Simulation summary

Calculations on monoclinic AuSbF2 [C2/m] with r²SCAN+rVV10 yield a density of 7.99 g/cm³, an energy above competing phases of 292 meV/atom and a cohesive energy of 3.48 eV/atom. Calculations on orthorhombic GaCr2Ge [Cmcm] with DFT-r2SCAN yield a largest atomic moment of 2.43 μB, a magnetisation of 0.00 T, a size of the spin polarisation at Fermi level of 0.00 % and a lead of parallel spins over the best other order of -249 meV per magnetic atom. With DFT-r2SCAN, we obtain for WMo2N [P-1] a density of 12.48 g/cm³, an energy above competing phases of 81 meV/atom, a cohesive energy of 6.20 eV/atom and a states at Fermi level of 0.44 per eV per atom. With DFT-r2SCAN, we obtain for monoclinic Sc3B4C [C2] a formation energy of -0.80 eV/atom. With r²SCAN+rVV10, we obtain for monoclinic NO2Cu2F5 [C2/c] a largest atomic moment of 0.74 μB, a magnetisation of 0.00 T and a lead of parallel spins over the best other order of -31 meV per magnetic atom. With r²SCAN+U, we obtain for RbLiFe2O4 [P1] a formation energy of -1.76 eV/atom. Calculations on tetragonal RuBaKH6 [I-4m2] with DFT-HSE06 yield a calculated band gap of 2.03 eV. With DFT-r2SCAN, we obtain for the (105) surface of Mn2FeS3 [I4/mmm] (remark: perhaps lowered by a distortion) a surface energy of 0.82 J/m2. With DFT-r2SCAN, we obtain for triclinic Nb2HfO5 [P-1] a density of 7.34 g/cm³, an energy above competing phases of 132 meV/atom and a cohesive energy of 7.09 eV/atom. Calculations on rhombohedral ScB [R-3m] with DFT-PBEsol yield a volume of 13.4 Å³/atom. With DFT-r2SCAN, we obtain for tetragonal Lu2HSe [P4/nmm] a density of 9.38 g/cm³, an energy above competing phases of 88 meV/atom, a cohesive energy of 4.48 eV/atom and a states at Fermi level of 0.38 per eV per atom. Calculations on the (211) face of tetragonal Os2RuO6 [P42/mnm] with DFT-r2SCAN yield a surface energy of 1.82 J/m2.